First-principles data

We ran r2SCAN with spin–orbit coupling on Tl₃La₂BiS₆ (space group C2/m) and found that its bandgap (r2SCAN, SOC included) is 1.16 eV.
We ran DFT (r2SCAN) on Ti₂NiGa₂ (space group P4/mbm) and found that its maximum ρλ over the transport axes is 32.7 ×10⁻¹⁶ Ω m².
When RbLuZnO3 (space group Cmcm) is calculated with DFT (r2SCAN), the zz component of the Rb electric-field-gradient tensor in its principal axis system is 6.72 ×10²¹ V/m², the Rb quadrupolar asymmetry parameter η_Q is 0.20, the abs(C_Q) for Rb is 21.7 MHz, the highest Rb NQR frequency is 10.9 MHz, the zz component of the Lu electric-field-gradient tensor in its principal axis system is 16.0 ×10²¹ V/m² and the Lu quadrupolar asymmetry parameter η_Q is 0.95.
When K₃Bi₂PuS₆ (space group C2/m) is calculated with r2SCAN+rVV10, the nearest-neighbour bond length d(Pu–S) is 2.81 Å, the nearest-neighbour bond length d(Bi–S) is 2.84 Å and the nearest-neighbour bond length d(K–S) is 3.17 Å.
When C₁₁H₁₁NO₂ (space group P2₁) is calculated with r2SCAN+rVV10, the energy above the hull (EAH) is 147 meV atom⁻¹, the cohesive energy (E_coh) is 5.06 eV per atom and the mass density is 1.43 g cm⁻³.
When Sn₂Te₃ (space group R3̄m) is calculated with hybrid DFT (HSE06), the calculated energy band gap is 0.0 eV.
We ran DFT (r2SCAN) on RaGa₂O₄ (space group P6₃22) and found that its average volume per atom is 16 A^3/atom.
When Rb₂Cu₃F₈ (space group C2/m) is calculated with DFT (r2SCAN), the calculated energy band gap is 1.1 eV.